Calculated properties

CaYPtGa [Amm2, #38] by DFT (r2SCAN) → EFG Vzz (Ga) -6.73 ×10²¹ V/m², gallium electric field gradient (EFG) asymmetry parameter 0.79, Ga quadrupolar coupling magnitude 27.8 MHz, max. NQR freq. (Ga) 15.3 MHz
RbCu2TaTe4 [Ama2, #40] by r²SCAN+rVV10 → 5s-projected electron count per Te site in the occupied bands 1.8, mean energy of the filled tellurium 5s states measured from the valence band edge -11.13 eV, 5p-projected electron count per Te site in the occupied bands 4.6, mean energy of the filled tellurium 5p states measured from the valence band edge -2.65 eV
Sc5NiRu4 [P4/mmm, #123] by DFT (r2SCAN) → formation energy -0.58 eV atom⁻¹
C14H16N2O6Zn [P2_1/c, #14] by r²SCAN+rVV10 → hole density-of-states effective mass 4.4 m0, Nv at 300 K 2.3e+20 cm^-3, energy separation ΔE to the next valence band 0.01 eV
CeThS4 [P4/mmm] by DFT (r2SCAN) → B/G ratio 3.13, longitudinal speed of sound 4.66 km s⁻¹, transverse elastic wave velocity vt 2.21 km s⁻¹, average speed of sound 2.48 km s⁻¹, Debye characteristic temperature 256 K, minimum phonon thermal conductivity 0.60 W/m-K
PdSe6Cl2 [P2_1/c, #14] by r²SCAN+rVV10 shifted to the HSE06 gap → computed excess of the optical onset over the energy gap 0.15 eV, optical absorption edge at 10 μm⁻¹ (direct transitions only) 2.58 eV, α_dir(589 nm) 1.2 per μm, η_max of an ideal 0.5 μm thick solar cell (direct transitions only) 19.6 %
Ba2Pt6SnAs [C2/m, #12] by DFT (r2SCAN) → absorptive part ε2 of the interband dielectric function averaged from 800 to 2500 nm 28
Rb3AuBr6 [Immm, #71] by r²SCAN+rVV10 → formation energy -1.28 eV atom⁻¹
CsAgBe2Cl6 [C2/c, #15] by r²SCAN+rVV10 → avg. Bader charge (Cs) 0.90 e, avg. Bader charge (Ag) 0.61 e, avg. Bader charge (Be) 1.72 e, avg. Bader charge (Cl) -0.82 e
RbK3Np2Se6 [C2/m] by r²SCAN+rVV10 → avg. Bader charge (Rb) 0.76 e, avg. Bader charge (K) 0.81 e, avg. Bader charge (Np) 1.92 e, avg. Bader charge (Se) -1.17 e
Sc4PtZn3 [Pmmm, #47] by DFT (r2SCAN) → interband part of Im ε(ω) at a photon energy of 3 eV 9.5, interband part of Im ε(ω) at a photon energy of 5 eV 10
BaAgGa2Ge [Imm2, #44] by DFT (r2SCAN) → avg. Bader charge (Ba) 1.24 e, avg. Bader charge (Ag) -0.38 e, avg. Bader charge (Ga) -0.09 e, avg. Bader charge (Ge) -0.67 e
CaRh2Ge2 [I4/mmm, #139] by DFT (r2SCAN) → L* 74, a* value 3, CIELAB yellow-blue coordinate b* 6, C* (CIELAB color) 7
CaBi4 [C2/c, #15] by r²SCAN+rVV10 → interband part of Im ε(ω) at a photon energy of 0.5 eV 37, interband part of Im ε(ω) at a photon energy of 0.75 eV 53, interband part of Im ε(ω) at a photon energy of 1 eV 54, interband part of Im ε(ω) at a photon energy of 1.25 eV 43, interband part of Im ε(ω) at a photon energy of 1.5 eV 38, interband part of Im ε(ω) at a photon energy of 2 eV 30
Ag5AsSe6 [C2/m] by DFT (r2SCAN) → interband part of Im ε(ω) at a photon energy of 3 eV 11, interband part of Im ε(ω) at a photon energy of 5 eV 6.1
K3La3SnS8 [R-3m] by hybrid DFT (HSE06) → computed minimum direct band gap 1.78 eV, computed Eg^SOC 1.73 eV, computed minimum direct band gap with spin-orbit coupling 1.73 eV
DyIr2Si2 [I4/mmm, #139] by DFT (r2SCAN) → absorption cross section per particle volume (C_abs/V) for a small sphere immersed in water, 400 to 700 nm 18 μm²/μm³, absorption cross section per particle volume (C_abs/V) for a small sphere immersed in water, 700 to 1350 nm 5.3 μm²/μm³
Fr2IBr [R-3m, #166] by r²SCAN+rVV10 → avg. Bader charge (Fr) 0.83 e, avg. Bader charge (I) -0.82 e, avg. Bader charge (Br) -0.85 e
K2Bi2PaS6 [C2/m, #12] by r²SCAN+rVV10 → average volume per atom 29.1 Å³ per atom
LaFe2Ga2B [P4/mmm] by DFT (r2SCAN) → avg. Bader charge (La) 1.43 e, avg. Bader charge (Fe) 0.08 e, avg. Bader charge (Ga) -0.40 e, avg. Bader charge (B) -0.80 e
LaYTeO6 [P-31c, #163] by DFT (r2SCAN) → 11 component of the elastic stiffness tensor in Voigt notation 238 GPa, 12 component of the elastic stiffness tensor in Voigt notation 120 GPa, 13 component of the elastic stiffness tensor in Voigt notation 89.4 GPa, 33 component of the elastic stiffness tensor in Voigt notation 126 GPa, 44 component of the elastic stiffness tensor in Voigt notation 60.7 GPa, 15 component of the elastic stiffness tensor in Voigt notation 14.5 GPa
Bi8Se3 [R-3m, #166] by r²SCAN+rVV10 → bulk modulus 37 GPa
Fr2GaAlSe4 [C2] by r²SCAN+rVV10 → 4s-projected electron count per Ga site in the occupied bands 1.0, mean energy of the filled gallium 4s states measured from the valence band edge -6.62 eV, 4p-projected electron count per Ga site in the occupied bands 1.8, 3p-projected electron count per Al site in the occupied bands 1.7, 4p-projected electron count per Se site in the occupied bands 4.8, mean energy of the filled selenium 4p states measured from the valence band edge -1.56 eV
C13H6CrO5 [P-1] by r²SCAN+rVV10 → avg. Bader charge (Cr) 1.20 e, avg. Bader charge (H) 0.13 e, avg. Bader charge (C) 0.30 e, avg. Bader charge (O) -1.19 e
Ba3SiSe5 [Pnma, #62] by r²SCAN+rVV10 → mean Bader atomic volume of barium 27.4 Å^3, mean Bader atomic volume of silicon 7.4 Å^3, mean Bader atomic volume of selenium 36.4 Å^3
Y3Mg3AuZn2 [P-62m, #189] by DFT (r2SCAN) → plasma energy ħω_p 3.47 eV, Fermi-surface rms average of vF 3.62 ×10⁵ m/s, λ × ρ0 15.8 ×10⁻¹⁶ Ω m², smallest principal plasma frequency 2.64 eV, maximum Drude plasma frequency 4.71 eV, best-axis ρλ 8.84 ×10⁻¹⁶ Ω m²
Li3Mg2MoO6 [C2/m, #12] by r²SCAN+U → E_above_hull 30 meV/atom, ρ 3.90 g/cm^3
LiHgSBr [Pmma, #51] by r²SCAN+rVV10 → formation energy -0.95 eV atom⁻¹
TiTaRhAu [P4mm, #99] by DFT (r2SCAN) → λ at the reflectance dip 620 nm, dip reflectance 51 %
V3SIBr6 [Cm, #8] by r²SCAN+U+rVV10 → mean Bader atomic volume of vanadium 10.4 Å^3, mean Bader atomic volume of sulfur 28.7 Å^3, mean Bader atomic volume of iodine 36.6 Å^3, mean Bader atomic volume of bromine 32.8 Å^3
BaCa4Cu2N4 [P4/ncc, #130] by DFT (r2SCAN) → mean Bader atomic volume of barium 29.5 Å^3, mean Bader atomic volume of calcium 14.2 Å^3, mean Bader atomic volume of copper 22.0 Å^3, mean Bader atomic volume of nitrogen 19.9 Å^3
BiIn2SbO8 [Cmmm, #65] by r²SCAN shifted to the HSE06 gap → computed excess of the optical onset over the energy gap 0.66 eV, optical absorption edge at 10 μm⁻¹ (direct transitions only) 3.09 eV, α_dir(589 nm) 2.0 per μm, η_max of an ideal 0.5 μm thick solar cell (direct transitions only) 14.5 %